{"formula": "Nb10Si7", "sg": "P-31m, no. 162", "case": "Nb_i^{0}, 34-atom supercell", "xc": "HSEsol", "remark": "doubtful: the average over energy may be far from the value at the Fermi level itself, and can even change the other way", "density of states within about 0.4 eV of the Fermi level [states/eV per atom]": 0.392}
{"formula": "Cu2NiIn", "sg": "Cmcm, no. 63", "xc": "r2SCAN", "formation energy [eV per atom]": -0.04}